DFT results

Compound	Symmetry	Functional	Remark	Result
Fe2OCl2	Fddd	r2SCAN+U shifted to the HSE06 gap	-	a-axis refractive index at 589 nm 2.03; nb(589 nm) 2.06; refractive index n in the crystallographic c direction at λ = 589 nm 2.04
Bi4SiTe7	#164	r2SCAN+rVV10 shifted to the HSE06 gap	-	long-wavelength index of refraction 5.44; ε_inf 29.6; n at 589 nm 6.12; zero-frequency electronic birefringence Δn(0) 0.252; birefringence at a wavelength of 589 nm 0.160; direct absorption edge (α = 1 μm⁻¹) 1.03 eV
BaSrPdO3	Imm2	r2SCAN shifted to the HSE06 gap	-	a-axis refractive index at 589 nm 2.10; nb(589 nm) 2.45; refractive index n in the crystallographic c direction at λ = 589 nm 2.36
GaPdZr	#194	DFT-r2SCAN	-	reflectivity (450 nm) 49 %; reflectivity (550 nm) 55 %; reflectivity (633 nm) 52 %; reflectivity (650 nm) 52 %
AlYb2PbF9	#2	DFT-r2SCAN	-	dNN(Al–F) 1.76 Å; dNN(Yb–F) 2.17 Å; dNN(Pb–F) 2.56 Å
Rb3BiCl6	P21/c	r2SCAN+rVV10	-	me* along b 1.4 m_e; electron mass 3° off the a-axis 2.8 m_e; electron effective mass along a direction 3° from the reciprocal axis c* 5.9 m_e
Y6C2AsS3	#12	DFT-r2SCAN	-	electric field gradient Vzz at C -0.34 ×10²¹ V/m²; EFG asymmetry (C) 0.81; electric field gradient Vzz at As 1.54 ×10²¹ V/m²; EFG asymmetry (As) 0.37; magnitude of CQ(As) 11.6 MHz; frequency of the uppermost As NQR line 5.93 MHz
ScPd3In2	P4/mmm	DFT-r2SCAN	-	lightness (L*) 76; redness (a*) 0.00; b* value 10; colour coordinate C* (CIELAB) 10
CaBiFe2O6	I4mm	r2SCAN+U	-	average Ca Bader charge 1.65 e; average Bi Bader charge 1.94 e; average Fe Bader charge 1.93 e; average O Bader charge -1.24 e
K4Mo5O15(SeO3)2·2H2O	#5	DFT-r2SCAN	-	energy above the convex hull 2 meV/atom; cohesive energy per atom 4.74 eV atom⁻¹; crystal density 3.51 g cm⁻³
AlMgLa2O6	#148	DFT-HSE06	-	theoretical Eg 0.00 eV
TmTaO4	P2/c	DFT-r2SCAN	-	m* of holes at 36° from the c-axis 1.4 m_e; hole effective mass along [010] 3.3 m_e; valence-band hole effective mass at an angle of 36° to the reciprocal axis a* 4.3 m_e
Dy2TbCs3Se6	#12	DFT-HSE06	4f levels left out	theoretical Eg 2.56 eV
Al2Pb2Si2O9	#60	DFT-r2SCAN	-	hole effective mass along [010] 2.4 m_e; effective mass of holes in the c direction 3.5 m_e; mh* along a 5.3 m_e
RbMnO2	P-1	r2SCAN+U	-	elastic tensor component C44 18.8 GPa; elastic tensor component C55 11.4 GPa; elastic tensor component C66 19.3 GPa; elastic tensor component C14 -3.2 GPa; elastic tensor component C15 -1.4 GPa; elastic tensor component C16 -1.8 GPa
TaNaBr6	#148	r2SCAN+rVV10	-	average electron effective mass 2.10 m_e
C18H24CuN6O10	#2	r2SCAN+rVV10	-	VB1–VB2 splitting in the spin channel of the VBM 0.43 eV; splitting between the highest spin-up and highest spin-down valence states 0.47 eV
Ir4Ga8B	I41/acd	DFT-r2SCAN	-	imaginary part of the dielectric constant due to interband transitions at 0.5 eV 22; imaginary part of the dielectric constant due to interband transitions at 0.75 eV 17; imaginary part of the dielectric constant due to interband transitions at 1 eV 11; imaginary part of the dielectric constant due to interband transitions at 1.25 eV 8.4; imaginary part of the dielectric constant due to interband transitions at 1.5 eV 6.8; imaginary part of the dielectric constant due to interband transitions at 2 eV 17
CrAgF6	#2	r2SCAN+U+rVV10	-	volume magnetization μ0M 0.12 T
Ir2Ba2Ge2B	#12	DFT-r2SCAN	-	formation enthalpy -0.72 eV atom⁻¹
PtLaCa	#38	DFT-r2SCAN	-	Re(ε) at 633 nm -6.2; imaginary permittivity ε″ at 633 nm 12
Pd4Co3CaO12	#204	r2SCAN+U	-	EFG asymmetry (O) 0.67; magnitude of CQ(O) 8.62 MHz; frequency of the uppermost O NQR line 2.41 MHz
CeReH9	P63/mmc	DFT-r2SCAN	-	dNN(Re–H) 1.69 Å; dNN(Ce–H) 2.50 Å
Mn3Ti3S8	R-3m	DFT-r2SCAN	-	Mn 3d orbital occupancy per atom 5.3; occupied Mn 3d band centre relative to EF -3.32 eV; Ti 3d orbital occupancy per atom 2.6; occupied Ti 3d band centre relative to EF -3.16 eV; S 3p orbital occupancy per atom 4.9; occupied S 3p band centre relative to EF -3.89 eV
Bi2AsSe	#13	r2SCAN+rVV10	-	Bi 6s orbital occupancy per atom 1.9; occupied Bi 6s band centre relative to EF -11.14 eV; Bi 6p orbital occupancy per atom 2.7; As 4s orbital occupancy per atom 1.8; occupied As 4s band centre relative to EF -10.85 eV; As 4p orbital occupancy per atom 3.6
Sn2NiCoLa6	#139	DFT-r2SCAN	-	average La Bader charge 1.12 e; average Co Bader charge -1.37 e; average Ni Bader charge -1.40 e; average Sn Bader charge -1.99 e
AgCuYLa	#216	DFT-r2SCAN	-	N(EF) 0.65 per eV per atom
NpCaBa2S6	#14	r2SCAN+rVV10 shifted to the HSE06 gap	-	theoretical absorption edge offset above Eg 0.10 eV; direct absorption edge (α = 10 μm⁻¹) 1.92 eV; linear absorption coefficient (direct transitions, 589 nm) 22 per μm; ideal solar cell efficiency for a 0.5 μm thick absorber with direct absorption only 26.7 %
C10H13NaO9	P-1	r2SCAN+rVV10	-	theoretical Eg 5.35 eV
Zn2CuRu	#225	DFT-r2SCAN	-	Ru 4d orbital occupancy per atom 8.1; occupied Ru 4d band centre relative to EF -1.78 eV; Cu 3d orbital occupancy per atom 9.8; occupied Cu 3d band centre relative to EF -3.18 eV; Zn 3d orbital occupancy per atom 10; occupied Zn 3d band centre relative to EF -7.25 eV
C12H18N4	#14	r2SCAN+rVV10 shifted to the HSE06 gap	-	long-wavelength index of refraction 1.75; ε_inf 3.05; n at 589 nm 1.80; zero-frequency electronic birefringence Δn(0) 0.146; birefringence at a wavelength of 589 nm 0.175; Vd 18
α-HgNa	-	DFT-r2SCAN	-	Re(ε) at 633 nm -8.5; imaginary permittivity ε″ at 633 nm 3.2